First-principles data

Formula  Symmetry  Case  Theory  Remark  Result
gaseous Ru(Me-amd)2(CO)  -  name: carbonylbis(N,N'-dimethylacetamidinato)ruthenium  binary-encounter-Bethe (BEB) theory on Hartree-Fock orbitals with an ωB97M-V threshold  not checked against measurements; Hartree-Fock's electronic state may differ from DFT's  peak electron-impact total ionization cross section (TICS) 36.3 Å²; position of the maximum in the electron ionisation cross-section 79 eV
wurtzite beryllium monoxide  P6_3mc, no. 186  substitutional B on the Be site, q = -1, B displaced from the lattice site, without electron-phonon scattering, isotropic average  r2SCAN + T-matrix and Boltzmann transport  this method missed its lab check on dopants that give free carriers; the defect's scattering is probably a little low  phononic thermal conductivity at room temperature with 1 × 10¹⁷ defects per cubic centimeter 353 W/mK; κph (T = 300 K, n_def = 1 × 10¹⁸ cm⁻³) 346 W/mK; phonon thermal conductivity at room temperature and a defect density of 1 × 10¹⁹ cm⁻³ 292 W/mK; κL at room temperature with 1 × 10²⁰ defects/cm³ 134 W/mK; κph (T = 300 K, n_def = 1 × 10²¹ cm⁻³) 36.3 W/mK
elemental silicon-I  -  substitutional Sb impurity paired with a substitutional Zn impurity, charge 0, spin 1/2, about Cs symmetry, nucleus: Si with 1 Zn at 2.32 Å and 3 Si at 2.33 to 2.34 Å, 4.01 Å from the atom with the most spin  DD-PBE0 on HSE06 geometries  probably depends on the cell's size  spin density integrated over the atom's Voronoi cell 0.007 electrons
carbon  Fd-3m, no. 227  under [210] uniaxial tensile stress  HSE06 on r2SCAN geometries  past the first instability in r2SCAN; on a coarse k-mesh that may miss the band edges  band gap at the r2SCAN maximum stress 0.32 eV
gas-phase reaction SnF4(NMe3) → SnF4 + NMe3  -  -  a collision-limit estimate on ωB97M(2)//PBE0-D3(BJ)  not checked against measurements  upper bound on log10(k∞/s⁻¹) at 200 °C 2.9; upper bound on log10(k∞/s⁻¹) at 300 °C 5.6; upper bound on log10(k∞/s⁻¹) at 400 °C 7.5
CH3F adsorbed on bare C54-TiSi2(001)  -  coverage 0.64 per nm², intact  r2SCAN+rVV10  the thin slab distorts; the surface is metastable, as it has a lower form  shortest adsorbate–surface F–Ti distance 2.19 angstrom; largest change in d(C–F) from the free to the adsorbed molecule 0.042 angstrom; largest change in d(C–H) from the free to the adsorbed molecule -0.004 angstrom
the gas-phase dissociation WF5(SMe)⁺ → WF4(SMe) + F⁺  -  -  ωB97M-V//ωB97X-D3(BJ)  not checked against measurements  dissociation energy at 0 K 12.10 eV
Ge_S in free-standing monolayer 1T-SnS2  -  -  DFT-HSE06  the same atoms are lower as another defect; such sites, shapes and spins missed their lab check  total spin magnetisation (q = 0) 0.0 Bohr magnetons; shortest Ge–S bond length, charge state 0 2.37 angstrom; out-of-plane height of Ge above the monolayer's outer atomic plane in the 0 charge state 0.89 angstrom; Bader (QTAIM) charge of the Ge atom, q = 0 0.68 e; total spin magnetisation (q = -1) 1 Bohr magnetons; shortest Ge–Sn bond length, charge state -1 2.64 angstrom
a-Al2O3 slab with 7.2 surface OH per nm²  -  reaction [C6H4N3]* + MoO2Cl2 → Cl* + [C6H4N3]MoO2Cl at a full inhibitor layer of benzotriazole (bound by benzotriazole + OH* → C6H4N3* + H2O; 3.6 per nm²), less one molecule per cell,, 1.11 nm² supercell  r2SCAN+rVV10  not checked against measurements; one patch of a glass that a learned potential made; the slab has a lower form  energy change of reaction from isolated reactants to adsorbed products -0.15 eV; net reaction energy with reactants and products at infinite separation 0.83 eV
nonpolar o-phase (Pbcn) ZrO2 (100) film with 6 layers of metal ions and vacuum on both sides  -  hkl for a 5.0 × 5.6 × 5.2 Å cell, adsorbate-free, in-plane cell optimized, areas quoted as cleaved  r2SCAN+rVV10  not checked against measurements; the Pbcn crystal isn't quite a minimum; the film left that phase as it relaxed, and what it became depends on the search  average nearest-neighbour bond length in cation plane 1 starting from the higher-vacuum-level face 2.088 angstrom; average nearest-neighbour bond length in cation plane 2 starting from the higher-vacuum-level face 2.121 angstrom; average nearest-neighbour bond length in cation plane 3 starting from the higher-vacuum-level face 2.142 angstrom; average nearest-neighbour bond length in cation plane 4 starting from the higher-vacuum-level face 2.148 angstrom; average nearest-neighbour bond length in cation plane 5 starting from the higher-vacuum-level face 2.142 angstrom; average nearest-neighbour bond length in cation plane 6 starting from the higher-vacuum-level face 2.085 angstrom
Ru (0001), bare  -  reaction [C3H9OSi]* + Hf(NMe2)4 → NMe2* + [C3H9OSi]Hf(NMe2)3* (Hf(NMe2)4 = tetrakis(dimethylamido)hafnium) at a full inhibitor layer of methoxytrimethylsilane (bound by SiMe3(OMe) → SiC4H11O* + ½ H2; 2.5 per nm²), in-plane cell area 1.57 nm², pressure of the gas 10 Pa  transition-state theory on r2SCAN+rVV10  not checked against measurements; from a constrained structure, not a true saddle; with estimated vibrations  log10(ν / s⁻¹) of the reaction out of the adsorbed state at 250 °C 8.6; log10 of the surface reaction rate constant relative to the adsorbed state, k in s⁻¹, T = 250 °C -1.4
aqueous conversion of [In(C6H4N3)(H2O)6]²⁺ (pentagonal bipyramidal, singlet, ligand bound by 1 ring N) to [In(C6H5N3)(OH)(H2O)4]²⁺ (octahedral, singlet, ligand bound by 1 ring N, protonated at ring N)  -  balanced by liquid water; ligand, in any protonation state: benzotriazole  PBE0-D3(BJ)/SMD//B3LYP-D4 with no outer waters  not checked against measurements  standard Gibbs energy change at 25 °C -27.0 kJ/mol
H_i in low-density a-InGaZnO4 (ρ = 4.75 g/cm³)  -  averaged over sites  r2SCAN + transition-state theory  a learned potential made the glass; not checked against measurements; in r2SCAN it would probably ionise first at some sites  lg(k/s⁻¹) for the lowest-barrier H jump from metal to metal at 100 °C in charge state -1 3.7; lg(k/s⁻¹) for the lowest-barrier H jump from metal to metal at 250 °C in charge state -1 6.4; lg(k/s⁻¹) for the lowest-barrier H jump from metal to metal at 400 °C in charge state -1 7.9
tetragonal (P42/nmc) Hf0.5Zr0.5O2 co-doped with Al on 6.25% and Ge on 3.12% of the cation sites, with compensating vacancies on 1.56% of the O sites  -  zero external stress, random alloy modelled by one Zr15Hf14Al2GeO63 SQS  HSE06 on r2SCAN+rVV10 geometries  not checked against measurements; the tetragonal cell is distorted, and is tetragonal only on average  highest occupied electronic level measured from that of the polar Pca2_1 structure, with energies lined up at the anions 0.02 eV; ΔE_CBM vs polar Pca21 phase (anion alignment) 0.40 eV
reaction dmbd* → CH3C(CH2)C(CH2)CH2* + H* on Al-terminated RuAl(100)  -  dmbd: 2,3-dimethylbutadiene  rev-vdW-DF2  not checked against measurements  ΔEr (each adsorbed species calculated separately) 0.31 eV
sphalerite-type AlN with B and Lu occupying 8.33% and 8.33% of the cation sublattice, respectively  -  zero external stress, random alloy modelled by one Al40B4Lu4N48 SQS  r2SCAN+rVV10  the same calculation in HSE06 missed its lab check  calculated energy band gap (counting any defect levels) 3.37 eV